Simulation summary

crystal  system  functional  remark  E<sub>a</sub> from the adsorbed reactant [eV]
SiHCl<sub>3</sub>* → SiHCl<sub>2</sub>* + Cl* step on CsCl-type RuSi(110) with Ru/Si termination and a PF<sub>3</sub> precoverage of 3.1 nm⁻²  surface cell area 0.97 nm²  RPBE//rev-vdW-DF2  the path may rise further; only an estimate, as no saddle converged; the reactant is unbound in this method, so this means little  1.23
SiClCH3* → SiCH3* + Cl* on Si-terminated HfSi(210) (b < c < a)  -  rev-vdW-DF2  this method missed its lab check; the saddle has no imaginary mode on a rigid slab; the top lies below the separated reactants or products  0.08
dmap release from adsorbed SiI<sub>2</sub>OCH(CH<sub>2</sub>N(CH<sub>3</sub>)<sub>2</sub>)(CH<sub>3</sub>) to give adsorbed dmap and adsorbed SiI<sub>2</sub> on Ni/Si-terminated NiSi(010) (axes b < a < c)  dmap: 1-dimethylamino-2-propoxide  optB88-vdW//rev-vdW-DF2  the same calculation in rev-vdW-DF2 missed its lab check; the surface itself rearranges  0.39
reaction Rh(EtCp)* → Rh(cyclo[C(CHCH3)CHCHCHCH])* + H* on Rh(100)  -  rev-vdW-DF2  this method missed its lab check  0.84